DFT results

r²SCAN+SOC gives the Cr-Ni compound CrNi₄ (space group I4/m, #87) a magnetic anisotropy constant of -0.52 MJ/m³ and a magnetic anisotropy energy of -0.17 meV per magnetic atom.
r2SCAN gives the V-Rh-Pt compound V₄Rh₃Pt₂ (space group C2/m, #12) a field gradient Vzz (Pt) of 9.31 ×10²¹ V/m² and a field gradient's asymmetry (Pt) of 0.28.
r²SCAN shifted to the HSE06 gap gives TiBiTeO₆ (space group P3̄1c, #163) a refractive index at 589 nm of 1.85.
r²SCAN+rVV10 predicts that HgInUCl₆ (mercury indium uranium chloride) (space group P3̄1c, #163) has a field gradient Vzz (Hg) of 2.14 ×10²¹ V/m², a field gradient's asymmetry (Hg) of 0.01, a quadrupole coupling size (Hg) of 20.1 MHz and a highest NQR line (Hg) of 10.0 MHz.